- SrTeS3 in P212121, orthorhombic: r2SCAN+rVV10 calculated direct gap E_g,dir with spin-orbit coupling included 1.82 eV